With DFT (PBEsol), we obtain for Y3RhZn2 in P4/mmm a lowest optical phonon frequency at Γ (imaginary shown as negative) of 68.00 cm⁻¹.
Calculations on HgZnS2 in Pmn2_1, #31 (-0.75% biaxial strain in the (001) plane) with HSE06 hybrid DFT yield a lowest optical phonon frequency at Γ (imaginary shown as negative) of 19.26 cm⁻¹.